First-principles data

m-ZrO2(-111) hydroxylated with 4.5 bridging OH nm⁻², bis(ethylcyclopentadienyl)ruthenium adsorbed on a full inhibitor layer of aniline (bound by aniline + OH* → C6H6N* + H2O; 2.3 per nm²), less one molecule per cell,, 1.33 nm² of surface per supercell by r2SCAN+rVV10 => shortest distance from the molecule's H to the surface's Zr 2.82 Å, h(Ru) of the precursor above the uppermost heavy atom of the unperturbed layer 0.5 Å, net Bader charge on the adsorbed molecule 0.00 e